First-principles data

At the DFT (r2SCAN) level, InAlBi2 (I-42d) shows a computed HOMO-LUMO gap of 0.051 eV.
According to DFT (r2SCAN), Zr2TaNb3N6 (Pm) has a density of states within about 0.4 eV of the Fermi energy of 0.321 states/eV per atom.